Within r2SCAN, tetragonal Au3 Pd4 Zr1 [I4/mmm] is found to have an electronic density of states N(EF) with SO coupling of 0.49 per eV per atom. Hf2Rh3Ir3 [Pmmm] was studied in r2SCAN, where its electronic density of states N(EF) with SO coupling equals 0.71 per eV per atom and its cohesion energy calculated with SO coupling equals 6.69 eV per atom. triclinic Ca4 Mn3 O12 Sb1 [P-1] was studied in r²SCAN+U, where its electronic density of states N(EF) with SO coupling equals 0.09 per eV per atom. Within r²SCAN+rVV10, rhombohedral P1 S3 Te4 Y8 [R-3m] is found to have an electronic density of states N(EF) with SO coupling of 0.26 per eV per atom. La2Pt4CuZn3 [P-4m2] was studied in r2SCAN, where its electronic density of states N(EF) with SO coupling equals 0.40 per eV per atom and its cohesion energy calculated with SO coupling equals 4.46 eV per atom. cubic Laves phase HfZn2 was studied in r2SCAN, where its electronic density of states N(EF) with SO coupling equals 0.45 per eV per atom and its cohesion energy calculated with SO coupling equals 3.27 eV per atom. MgAu5Zn [P4/mmm] was studied in r2SCAN, where its electronic density of states N(EF) with SO coupling equals 0.33 per eV per atom. C15 HfFe2 [Fd-3m] was studied in r2SCAN, where its electronic density of states N(EF) with SO coupling equals 0.47 per eV per atom and its cohesion energy calculated with SO coupling equals 5.34 eV per atom. Within r2SCAN, monoclinic Au1 Pd1 Sr2 [P21/m] is found to have an electronic density of states N(EF) with SO coupling of 0.41 per eV per atom. Within r2SCAN, tetragonal Cu1 Hf4 Zn3 [P4/mmm] is found to have an electronic density of states N(EF) with SO coupling of 0.63 per eV per atom and a cohesion energy calculated with SO coupling of 4.24 eV per atom. monoclinic Au3 Si2 Y1 [C2/m] was studied in r2SCAN, where its electronic density of states N(EF) with SO coupling equals 0.33 per eV per atom. Within r2SCAN, orthorhombic Hf3 Rh3 Ti2 [Immm] is found to have an electronic density of states N(EF) with SO coupling of 0.54 per eV per atom and a cohesion energy calculated with SO coupling of 6.10 eV per atom. Within r2SCAN, tetragonal Au2 In1 La2 [P4/mbm] is found to have an electronic density of states N(EF) with SO coupling of 0.65 per eV per atom. Within r2SCAN, V12RhPt3 [Pmmm] is found to have an electronic density of states N(EF) with SO coupling of 1.07 per eV per atom and a cohesion energy calculated with SO coupling of 5.23 eV per atom. Within r2SCAN, orthorhombic Au5 Sn1 [Cmmm] is found to have an electronic density of states N(EF) with SO coupling of 0.29 per eV per atom. Within r2SCAN, monoclinic Ir2 Ni1 [Cm] is found to have an electronic density of states N(EF) with SO coupling of 1.11 per eV per atom and a cohesion energy calculated with SO coupling of 5.73 eV per atom.